Q: What does r²SCAN give for a (0001)-oriented Al4GaFe7 surface [P-3m1, No. 164]?
A: The surface energy per unit area is 1.70 J/m2.

Task: estimate the r²SCAN result for a (011)-oriented NiFe2B surface [Pnma, No. 62].
Answer: surface energy per unit area 2.43 J/m2

Task: estimate the r²SCAN result for a (010)-oriented alpha-magnesium pyrovanadate surface.
Answer: surface energy per unit area 0.62 J/m2

Task: estimate the r²SCAN result for a (010)-oriented Ga2Pr2Ge surface [Immm, No. 71].
Answer: surface energy per unit area 0.69 J/m2